1. Ca3RhBi3 (P21/m): r²SCAN crystal density 6.65 g/cm³, ΔE vs. competing phases 48 meV per atom, atomization energy per atom 3.43 eV atom⁻¹, total density of states (TDOS) at EF 0.39 per eV per atom